Task: estimate the r²SCAN result for pyrochlore Ca₂Ta₂O₇ (-1.6% uniaxial deformation along [111]).
Answer: hole mass (harmonic mean over directions) 1.738 m_e, energy relative to the unstrained cell 3.171 meV/atom and uniaxial stress, positive in tension -4.642 GPa

Task: estimate the GGA-PBEsol result for chalcopyrite LiGaTe₂.
Answer: hole mass (harmonic mean over directions) 0.332 m_e

Task: estimate the r²SCAN+D3(BJ) result for alpha-KrF₂ (under 4 GPa) (remark: doubtful).
Answer: hole mass (harmonic mean over directions) 2.054 m_e

Q: What does GGA-PBEsol give for C (C2/m, No. 12)?
A: The hole mass (harmonic mean over directions) is 0.528 m_e.
As measured, C (diamond, Fd-3m) has a hole mass of 1.1 m_e (300 K).